Calculated properties

r2SCAN+D3(BJ) gives ordered Bi2S1.5Te1.5 in No. 8 (-1.5% biaxial strain parallel to (0001)) a CBM effective mass of 0.24 mₑ.

DFT (PBEsol) gives Co2CuPtNi2Si6 in No. 6 a density of states within about 0.4 eV of the Fermi energy of 0.462 states/eV per atom.

WC predicts that Co2Ni3 in No. 139 (lattice parameters set to Rh2Ni3 values) has a theoretical band-gap energy of 0.00 eV.

DFT-LDA gives AgRu2Al3In in No. 38 a theoretical band-gap energy of 0.00 eV.

DFT-LDA gives Ti5Ga3 in No. 65 (remark: doubtful: it includes the strain energy of another functional's geometry) an E_f of -0.43 eV/atom.

HSE06 hybrid DFT predicts that Au3Mg4 in No. 139 (under biaxial strain of +3.6% in the (110) plane, other dimensions fixed) has a theoretical band-gap energy of 0.00 eV.

r2SCAN meta-GGA predicts that CsRb2CoO4 in No. 119 (remark: doubtful: two programs disagree under PBEsol) has a maximum local spin moment of 2.017 μB.

r2SCAN meta-GGA gives Al4ZrTi2O12 in No. 148 (-3% strain applied along the [11-20] axis) a theoretical E_g (direct) of 3.768 eV.